formula  symmetry  case  theory  remark  result
α-quartz SiO2  P3221  C at the O position next to a vacant O site  HSE  C_O–v_O(0) has rearranged away from the named sites  binding energy of the complex (isolated defects minus complex) for C_O (q = 0) + Va_O (q = 0) ⇌ (C_O-Va_O) (q = 0) 0.99 eV
InGaZnO4  P2/m  N at the O position next to F in an interstitial position, compositionally ordered alloy  PBE0  N_O–F_i(0) can rearrange into a lower defect; the host may rearrange around N_O–F_i(0); N_O–F_i can rearrange into a lower defect; F_i can rearrange into a lower defect  binding energy of the complex (isolated defects minus complex) for N_O (q = 0) + F_i (q = 0) ⇌ (N_O-F_i) (q = 0) 1.31 eV
monoclinic HfO2  P21/c  N on O's site next to Sr on Hf's site  r²SCAN  -  binding energy of the complex (isolated defects minus complex) for N_O (q = +4) + Sr_Hf (q = -2) ⇌ (N_O-Sr_Hf) (q = +2) 2.91 eV; binding energy of the complex (isolated defects minus complex) for N_O (q = +1) + Sr_Hf (q = -2) ⇌ (N_O-Sr_Hf) (q = -1) 1.22 eV; binding energy of the complex (isolated defects minus complex) for N_O (q = -1) + Sr_Hf (q = -2) ⇌ (N_O-Sr_Hf) (q = -3) -0.79 eV
rutile SnO2  P42/mnm  Ga on Sn's site next to N on O's site  HSE  Ga_Sn–N_O(+3) has rearranged away from the named sites  binding energy of the complex (isolated defects minus complex) for E_F = E_v + E_g/2 1.31 eV